Computed values

| compound | symmetry | case | functional | result | experiment |
|---|---|---|---|---|---|
| CdS (cadmium sulfide) | #186 | - | mBJ | hole eff. mass (directional harmonic avg.) 0.586 m_0 | CdS (phase not stated): hole mass = 0.8 m_e (weighted average) |
| LaYV2O8 | #119 | under +3.38% shear between [110] and [001] | optB88-vdW | calculated band gap 2.9 eV | - |